First-principles data

rhombohedral Mg3Rh4Ta [R-3m, No. 166] by r²SCAN -> interband ε2 at 0.5 eV 71, interband ε2 at 0.75 eV 63, interband ε2 at 1 eV 34, interband ε2 at 1.25 eV 24, interband ε2 at 1.5 eV 20, interband ε2 at 2 eV 19
Ta4CuB [P4/mcc] by r²SCAN -> interband ε2 at 0.5 eV 68, interband ε2 at 0.75 eV 50, interband ε2 at 1 eV 45, interband ε2 at 1.25 eV 38, interband ε2 at 1.5 eV 28, interband ε2 at 2 eV 24
orthorhombic Mo3PtTi4 [Pmmm, No. 47] by r²SCAN -> interband ε2 at 0.5 eV 105, interband ε2 at 0.75 eV 54, interband ε2 at 1 eV 41, interband ε2 at 1.25 eV 30, interband ε2 at 1.5 eV 26, interband ε2 at 2 eV 22
SrAuAl [P63/mmc] by r²SCAN -> interband ε2 at 0.5 eV 46, interband ε2 at 0.75 eV 12, interband ε2 at 1 eV 7.1, interband ε2 at 1.25 eV 15, interband ε2 at 1.5 eV 15, interband ε2 at 2 eV 6.8
tetragonal LuPb2 [I4/mmm, No. 139] by r²SCAN -> interband ε2 at 3 eV 9.1, interband ε2 at 5 eV 6.2
hexagonal DySn6V6 [P6/mmm, No. 191] by r²SCAN -> interband ε2 at 0.5 eV 76, interband ε2 at 0.75 eV 42, interband ε2 at 1 eV 41, interband ε2 at 1.25 eV 29, interband ε2 at 1.5 eV 22, interband ε2 at 2 eV 16
EuZrAs2 [R-3m] by r²SCAN -> interband ε2 at 3 eV 7.9, interband ε2 at 5 eV 10
orthorhombic MgPd6Pt5 [Cmmm, No. 65] by r²SCAN -> interband ε2 at 0.5 eV 156, interband ε2 at 0.75 eV 81, interband ε2 at 1 eV 57, interband ε2 at 1.25 eV 44, interband ε2 at 1.5 eV 33, interband ε2 at 2 eV 19
orthorhombic AlNbPtTi [Pmmm, No. 47] by r²SCAN -> interband ε2 at 3 eV 12, interband ε2 at 5 eV 7.6
tetragonal Cu4MgZr3 [I4/mmm, No. 139] by r²SCAN -> interband ε2 at 0.5 eV 99, interband ε2 at 0.75 eV 53, interband ε2 at 1 eV 29, interband ε2 at 1.25 eV 20, interband ε2 at 1.5 eV 16, interband ε2 at 2 eV 13
orthorhombic Au3La3Ni [Imm2, No. 44] by r²SCAN -> interband ε2 at 3 eV 7.8, interband ε2 at 5 eV 5.9
monoclinic AuFSn [C2, No. 5] by r²SCAN -> interband ε2 at 3 eV 9.7, interband ε2 at 5 eV 3.9
rhombohedral AgMgRu2Y4 [R-3m, No. 166] by r²SCAN -> interband ε2 at 3 eV 11, interband ε2 at 5 eV 7.0
tetragonal In6MgSn [P4/mmm, No. 123] by r²SCAN -> interband ε2 at 0.5 eV 159, interband ε2 at 0.75 eV 119, interband ε2 at 1 eV 80, interband ε2 at 1.25 eV 52, interband ε2 at 1.5 eV 34, interband ε2 at 2 eV 16
SrPdIn [C2/m] by r²SCAN -> interband ε2 at 0.5 eV 36, interband ε2 at 0.75 eV 37, interband ε2 at 1 eV 43, interband ε2 at 1.25 eV 32, interband ε2 at 1.5 eV 20, interband ε2 at 2 eV 9.1
monoclinic Al2Pd8Te [C2/m, No. 12] by r²SCAN -> interband ε2 at 3 eV 11, interband ε2 at 5 eV 5.8